First-principles data

With r2SCAN+U, we obtain for MgMnO3 in R-3 an O vacancy formation energy E_vac at the surface of 3.10 eV.
With r2SCAN+U, we obtain for rhombohedral Ca4CoO6 in R-3c an O vacancy formation energy E_vac at the surface of 1.87 eV.
Calculations on triclinic BaV8O16 in P-1 with r2SCAN+U yield an O vacancy formation energy E_vac at the surface of 2.93 eV.
With r2SCAN+U, we obtain for Fe4Ti2O9 in P1 (element: O, face: (0 1 2)) an O vacancy formation energy E_vac at the surface of 2.51 eV.
With r2SCAN+U, we obtain for triclinic Cr7(PO4)6 in P-1 an O vacancy formation energy E_vac at the surface of 4.20 eV.
Calculations on orthorhombic Ba4MnTiO8 in Cmmm with r2SCAN+U yield an O vacancy formation energy E_vac at the surface of 2.97 eV.
With r2SCAN+U, we obtain for Mn2Sn3O8 in P63mc (element: O) an O vacancy formation energy E_vac at the surface of 3.13 eV.
Calculations on double perovskite Ba2MgUO6 (element: O, face: (1 0 0)) with r²SCAN yield an O vacancy formation energy E_vac at the surface of 4.21 eV.
With r2SCAN+U, we obtain for LaFe12O19 in P63/mmc (element: O, face: (1 0 0)) an O vacancy formation energy E_vac at the surface of 1.96 eV.
Calculations on LiMo2O4 in Imma (element: O, face: (0 0 1)) with r2SCAN+U yield an O vacancy formation energy E_vac at the surface of 4.41 eV.
Calculations on tetragonal SrVO3 in P4/mbm (element: O, face: (1 0 0)) with r2SCAN+U yield an O vacancy formation energy E_vac at the surface of 2.30 eV.
With r2SCAN+U, we obtain for cubic CaMo2O4 in Fd-3m an O vacancy formation energy E_vac at the surface of 5.14 eV.
With r²SCAN, we obtain for Cs2CoO3 in Cmce an O vacancy formation energy E_vac at the surface of 1.94 eV.
With r²SCAN, we obtain for cubic potassium tantalum oxide in Pm-3m an O vacancy formation energy E_vac at the surface of 6.58 eV.
Calculations on tetragonal Al2MoO6 in P42/mnm with r2SCAN+U yield an O vacancy formation energy E_vac at the surface of 0.55 eV.
With r2SCAN+U, we obtain for Y3VO6 in R-3 an O vacancy formation energy E_vac at the surface of 4.69 eV.
With r2SCAN+U with 4 eV on V, we obtain for calcite-type vanadium(III) borate (element: O, u: V 4) an O vacancy formation energy E_vac at the surface of 3.66 eV.
Calculations on cubic MnRh2O4 in Fd-3m (element: O, face: (1 0 0)) with r2SCAN+U yield an O vacancy formation energy E_vac at the surface of 2.92 eV.
Calculations on triclinic calcium manganese diphosphate in P-1 with r2SCAN+U yield an O vacancy formation energy E_vac at the surface of 4.39 eV.
With r²SCAN, we obtain for tetragonal sodium metatantalate an O vacancy formation energy E_vac at the surface of 5.66 eV.
With r²SCAN, we obtain for Ra8HfTi7O24 in I4mm (element: O, face: (1 0 0)) an O vacancy formation energy E_vac at the surface of 5.61 eV.
With r2SCAN+U, we obtain for Ni9O10 in P-1 an O vacancy formation energy E_vac at the surface of 2.06 eV.
Calculations on monoclinic In2V2O7 in C2/m with r2SCAN+U yield an O vacancy formation energy E_vac at the surface of 2.93 eV.
Calculations on tetragonal NiTiTeO6 in P42nm (element: O) with r2SCAN+U yield an O vacancy formation energy E_vac at the surface of 1.07 eV.